Calculations on a shorted capacitor of polar (Pca21) HfO2 (001) between Cu(111) electrodes (8 cation planes thick, fcc Cu strained to fit the film, abrupt single-domain model, polarization counted from cubic fluorite) with RPBE on r2SCAN+rVV10 geometries (remark: the same calculation in HSE06 missed its lab check; the electrode is strained by up to 5.3%) yield a Φ$_{n}$ (P pointing away from the interface) of 2.36 eV, an n-type Schottky barrier with polarisation pointing towards the interface of 2.59 eV, a depth of the valence-band maximum below the electrode Fermi level (P away from the interface) of 2.24 eV and a depth of the valence-band maximum below the electrode Fermi level (P toward the interface) of 2.01 eV.
With RPBE on r2SCAN+rVV10 geometries, we obtain for a polar Pca2_1 Hf$_{0.5}$Zr$_{0.5}$O$_{2}$(001) slab between the Ti faces of two TiN(111) electrodes shorted together (8 cation planes thick, ordered alloy, rock-salt TiN strained to fit the film, abrupt single-domain model, polarization counted from cubic fluorite, with 1/2 O removed for each outermost cation at its top interface, polarized away from the top interface) (remark: the same calculation in HSE06 missed its lab check; the film became distorted at an interface) a Φ$_{n}$ (P pointing away from the interface) of 0.91 eV, an n-type Schottky barrier with polarisation pointing towards the interface of 0.45 eV, a depth of the valence-band maximum below the electrode Fermi level (P away from the interface) of 3.22 eV and a depth of the valence-band maximum below the electrode Fermi level (P toward the interface) of 3.68 eV.
With PBEsol with a finer k-mesh on r2SCAN+rVV10 geometries, we obtain for a short-circuited capacitor of tetragonal P4mm PbTiO$_{3}$(001) with Rh-terminated RhAl(001) electrodes (16 cation planes thick, ending in TiO2 below and PbO above, CsCl-type RhAl strained to fit the film, abrupt single-domain model, polarized toward the top interface) (remark: the same calculation in HSE06 missed its lab check; the electrode is strained by up to 7.8%) a Φ$_{n}$ (P pointing away from the interface) of 0.83 eV, an n-type Schottky barrier with polarisation pointing towards the interface of 0.55 eV, a depth of the valence-band maximum below the electrode Fermi level (P away from the interface) of 0.85 eV and a depth of the valence-band maximum below the electrode Fermi level (P toward the interface) of 1.14 eV.
With LDA on r2SCAN+rVV10 geometries, we obtain for a polar o-phase (Pca21) Hf$_{0.5}$Zr$_{0.5}$O$_{2}$ (111) layer between two grounded Pt (111) contacts (idealized single-domain stack with sharp interfaces, ordered alloy film of 6 cation planes, its in-plane lattice imposed on cubic close-packed Pt, polarization taken as the change from cubic fluorite) (remark: the same calculation in HSE06 missed its lab check; an electrode reconstructed) a Φ$_{n}$ (P pointing away from the interface) of 2.04 eV, an n-type Schottky barrier with polarisation pointing towards the interface of 2.05 eV, a depth of the valence-band maximum below the electrode Fermi level (P away from the interface) of 1.92 eV and a depth of the valence-band maximum below the electrode Fermi level (P toward the interface) of 1.92 eV.
With RPBE on r2SCAN+rVV10 geometries, we obtain for a shorted capacitor of polar (Pca21) ZrO2 (001) between N-ended MoN(0001) electrodes (8 cation planes thick, NiAs-type MoN strained to fit the film, abrupt single-domain model, polarization counted from cubic fluorite) (remark: the same calculation in HSE06 missed its lab check; the electrode is strained by up to 7.6%; an electrode reconstructed) a Φ$_{n}$ (P pointing away from the interface) of 1.47 eV, an n-type Schottky barrier with polarisation pointing towards the interface of 2.84 eV, a depth of the valence-band maximum below the electrode Fermi level (P away from the interface) of 2.49 eV and a depth of the valence-band maximum below the electrode Fermi level (P toward the interface) of 1.12 eV.
Calculations on the SrMoO$_{3}$(001)/wz-Al$_{0.67}$Sc$_{0.33}$N(0001)/SrMoO$_{3}$(001) heterostructure in short circuit with SrO electrode termination at both interfaces (8 cation planes thick, ordered alloy with zigzag chains of the rarer cation, cubic perovskite SrMoO3 strained to fit the film, abrupt single-domain model) with spin-polarized r2SCAN+rVV10 on geometries relaxed without spin (remark: the same calculation in HSE06 missed its lab check; an electrode reconstructed; sensitive to spin; carriers spilled into the film in r2SCAN+rVV10, so barriers and fields reflect a pinned band edge, not the interface) yield a Φ$_{n}$ (P pointing away from the interface) of 2.01 eV, an n-type Schottky barrier with polarisation pointing towards the interface of -0.87 eV, a depth of the valence-band maximum below the electrode Fermi level (P away from the interface) of 0.26 eV and a depth of the valence-band maximum below the electrode Fermi level (P toward the interface) of 3.13 eV.
With RPBE on r2SCAN+rVV10 geometries, we obtain for a short-circuited capacitor of tetragonal P4mm BaTiO$_{3}$(001) with Ru-terminated RuAl(001) electrodes (17 cation planes with BaO outermost, RuAl (structure type CsCl) strained to the film's in-plane cell, sharp-interface monodomain model) (remark: the same calculation in HSE06 missed its lab check; the electrode is strained by up to 5.9%; carriers spilled into the film in r2SCAN+rVV10, so barriers and fields reflect a pinned band edge, not the interface) a Φ$_{n}$ (P pointing away from the interface) of 0.01 eV, an n-type Schottky barrier with polarisation pointing towards the interface of -0.19 eV, a depth of the valence-band maximum below the electrode Fermi level (P away from the interface) of 1.90 eV and a depth of the valence-band maximum below the electrode Fermi level (P toward the interface) of 2.09 eV.
Calculations on a polar o-phase (Pca21) ZrO$_{2}$ (111) layer between two grounded Al (111) contacts (t$_{FE}$ = 6 cation layers, Al (fcc) strained to the FE, abrupt interfaces, single domain, P referenced to Fm-3m fluorite) with LDA on r2SCAN+rVV10 geometries (remark: the same calculation in HSE06 missed its lab check) yield a Φ$_{n}$ (P pointing away from the interface) of 0.62 eV, an n-type Schottky barrier with polarisation pointing towards the interface of 0.74 eV, a depth of the valence-band maximum below the electrode Fermi level (P away from the interface) of 3.18 eV and a depth of the valence-band maximum below the electrode Fermi level (P toward the interface) of 3.06 eV.
With PBEsol on r2SCAN+rVV10 geometries, we obtain for tetragonal (P4mm) BaTiO$_{3}$(001) sandwiched between SrO-terminated SrRuO$_{3}$(001) electrodes under short-circuit conditions (9 cation planes thick, ending in TiO2, cubic perovskite SrRuO3 strained to fit the film, abrupt single-domain model, polarity named as it started) (remark: the same calculation in HSE06 missed its lab check; the film is so thin that its interfaces distort its middle; the film lost most of its polarization as it relaxed) a Φ$_{n}$ (P pointing away from the interface) of 0.54 eV, an n-type Schottky barrier with polarisation pointing towards the interface of 0.46 eV, a depth of the valence-band maximum below the electrode Fermi level (P away from the interface) of 1.23 eV and a depth of the valence-band maximum below the electrode Fermi level (P toward the interface) of 1.31 eV.
Calculations on a polar Pca2_1 Hf$_{0.5}$Zr$_{0.5}$O$_{2}$(001) slab between the Ta faces of two TaN(111) electrodes shorted together (t$_{FE}$ = 8 cation layers, ordered cations, B1-TaN strained to the FE lattice, abrupt monodomain model, P vs. cubic fluorite) with TASK on r2SCAN+rVV10 geometries (remark: the same calculation in HSE06 missed its lab check; an electrode reconstructed) yield a Φ$_{n}$ (P pointing away from the interface) of 1.33 eV, an n-type Schottky barrier with polarisation pointing towards the interface of 2.08 eV, a depth of the valence-band maximum below the electrode Fermi level (P away from the interface) of 4.03 eV and a depth of the valence-band maximum below the electrode Fermi level (P toward the interface) of 3.28 eV.
With TASK on r2SCAN+rVV10 geometries, we obtain for the Pd(001)/P4mm-BaTiO$_{3}$(001)/Pd(001) junction in short circuit (17 cation planes thick, ending in BaO, fcc Pd strained to fit the film, abrupt single-domain model) (remark: the same calculation in HSE06 missed its lab check) a Φ$_{n}$ (P pointing away from the interface) of 1.47 eV, an n-type Schottky barrier with polarisation pointing towards the interface of 1.08 eV, a depth of the valence-band maximum below the electrode Fermi level (P away from the interface) of 1.15 eV and a depth of the valence-band maximum below the electrode Fermi level (P toward the interface) of 1.54 eV.
Calculations on (0001)-oriented wurtzite-type AlN between Co(0001) electrodes at zero bias (8 cation planes thick, hcp Co strained to fit the film, abrupt single-domain model) with RPBE on r2SCAN+rVV10 geometries (remark: the same calculation in HSE06 missed its lab check; an electrode reconstructed) yield a Φ$_{n}$ (P pointing away from the interface) of 2.49 eV, an n-type Schottky barrier with polarisation pointing towards the interface of 2.61 eV, a depth of the valence-band maximum below the electrode Fermi level (P away from the interface) of 1.85 eV and a depth of the valence-band maximum below the electrode Fermi level (P toward the interface) of 1.73 eV.